Simulation summary

rev-vdW-DF2 predicts that atomic Br adsorbed on Si-terminated NbSi2(10-12) has a change in zero-point energy upon adsorption of 0.02 eV, a q_ads (Bader) of -0.58 e, an adsorption-induced work function shift Δφ for a surface area of 1.53 nm² per adsorbate of -0.10 eV and a top harmonic vibrational frequency of the adsorbed species of 165 cm-1.
r²SCAN + Boltzmann transport with a constant mean free path gives Ba5Ga5Pb in P-6m2 (r2SCAN structure) (remark: this method missed its lab check; may not be converged) a 295 K ordinary Hall coeff. (low field, B along a, − for electrons, + for holes) of 13.9 ×10⁻¹⁰ m³/C, an initial slope dρ_H/dB of the ordinary Hall resistivity at 295 K for B ∥ c (negative if electron-like) of -2.03 ×10⁻¹⁰ m³/C and an ordinary Hall effect (OHE) coefficient averaged over orientations at 295 K (weak field, negative for electrons) of 8.57 ×10⁻¹⁰ m³/C.
DLPNO-CCSD(T)/CBS//B3LYP-D4 plus ωB97M-V/SMD solvation predicts that the transformation of Si(NH₂)₃(NHSi(OH)₃) into SiF(NH₂)₃ and Si(OH)₃(NH₂) by reaction with HF under aqueous conditions (undissociated species, c = 1 mol/L, pure H2O as implicit solvent only) (remark: checked against only a few measurements; the continuum hydrates HF too weakly) has a reaction free energy at 25 °C of -83.1 kJ mol⁻¹.
r²SCAN predicts that the polar Pca2₁ phase of ZrO₂ with 12.5 cat.% Sc and 12.5 cat.% Ta (zero stress, one Zr₂₄Sc₄Ta₄O₆₄ SQS supercell, coherent switching, oxygen moving across the cation planes, Pbcm pathway) (remark: not checked against measurements) has a switching barrier E_b of 138.5 meV per formula unit, a total energy change on polarization reversal with the dopant configuration frozen of 0.8 meV per formula unit and a spontaneous polarization P_s (half the switched charge along c) of 68.9 μC/cm2.
HSE06 on r²SCAN+rVV10 geometries gives B-substituted Ga₀.₇₅Sc₀.₂₅N in the zinc blende structure, with a B cation site fraction of 8.33% (fully relaxed Ga₃₂Sc₁₂B₄N₄₈ supercell, one special quasi-random structure) (remark: not checked against measurements) a valence band top measured from that of the wurtzite phase, using anion alignment of -0.12 eV and a CBM offset from the wurtzite phase with alignment at the anions of -0.20 eV.
HSE06 on r²SCAN geometries predicts that a Zn atom (bonded to 4 O; 2.96 Å from the defect) at an O vacancy holding two H (charge +2; as one H on metal and a hydroxyl; the missing O was bonded to 2 In and 2 Zn; nearest metals In at 2.2 Å, In at 2.6 Å, Zn at 2.7 Å, Zn at 3.0 Å and In at 3.8 Å) in amorphous phase of In-Ga-Zn-O with 2:1:2 cation stoichiometry (remark: such values missed their lab check; a learned potential made the glass; the structure isn't a minimum in HSE06) has an electric quadrupole interaction constant C_Q(⁶⁷Zn) of 26.5 MHz.
RPBE//rev-vdW-DF2 gives HCN on the (211) surface of rhodium (remark: the same calculation in rev-vdW-DF2 missed its lab check) a ΔE_ads (negative for stable adsorption) of -1.31 eV and a ΔE_form with CH₄, NH₃ and H₂ gases as the energy reference of 1.89 eV.
transition-state theory on r²SCAN+rVV10 gives the reaction Si-C + NH3 → Si-NH2 + H-C of one molecule with one Si-C bond in a-SiBCN containing 8 at.% H (Si₂₈B₂₄N₅₄C₈H₁₀ cell) (scission of a representative 1.82 Å bond, with 3 N and 1 C around the attacked silicon and 2 B and 2 Si around the leaving carbon, whose other bonds lie 104°, 111° and 119° from it) (remark: not checked against measurements; the glass is a bond-switching model; other bonds change too; no tunnelling or back reaction) a base-10 logarithm of the ZPE-inclusive rate prefactor in s⁻¹ at 25 °C of 15.9, a base-10 logarithm of the ZPE-inclusive rate prefactor in s⁻¹ at 400 °C of 14.5 and a base-10 logarithm of the ZPE-inclusive rate prefactor in s⁻¹ at 900 °C of 14.1.
PBEsol on r²SCAN+rVV10 geometries predicts that a rocksalt MgO/BeO (001) superlattice (alternating slabs 1 and 1 cation planes thick, cell and ions relaxed without stress, sp. gr. P21, pseudocubic axes ordered a ≤ b) (remark: this method missed its lab check; the rock-salt cell is probably only metastable) has a high-frequency dielectric constant along a of 3.07, a clamped-ion permittivity along the b axis of 3.01 and an ε_∞ along c of 3.10.
LC-ωPBE-D3(BJ)/SMD//B3LYP-D4 gives the H₂O + Si(OH)(SiH₃)₂(OSiH₃) reaction yielding Si(OH)₂(SiH₃)(OSiH₃) + SiH₄ in water (undissociated species, c = 1 mol/L, pure H2O as implicit solvent only) (remark: checked against only a few measurements) a reaction free energy at 25 °C of -113.3 kJ mol⁻¹.
r²SCAN gives an O atom (bonded to 3 In at 2.02 to 2.07 Å) in amorphous In-Ga oxide (In:Ga = 3:1) (defect-free, quenched sample 4) (remark: such values missed their lab check; a learned potential made the glass) a NQCC C_Q for ¹⁷O of 5.91 MHz and a η_Q of 0.01.
RPBE ΔSCF on r²SCAN+rVV10 geometries gives a Ta atom (in C12H29N3Ta; bonded to 3 N, and to 2 Si and Ti of the surface) of reacted Ta(NtBu)(NEt2)3 (split into C12H29N3Ta (on Si and Ti) and C4H10N (on Si and Ti)) on bare C54-TiSi2(001) (coverage 0.64 per nm²) (remark: its lab check passed, but had no case like this; the thin slab distorts; the surface is metastable, as it has a lower form; its calibration, in a metal, may not carry over; other products may be lower; less sure for a transition metal in a compound) a Ta 4f7/2 core-level binding energy relative to E_F (calibrated against one experimental peak) of 23.16 eV.